Simulation summary

## Li4SrBi2 (R-3m), (11-20) surface, 4.8 Å film
GGA-PBEsol results
surface energy: 0.57 J/m²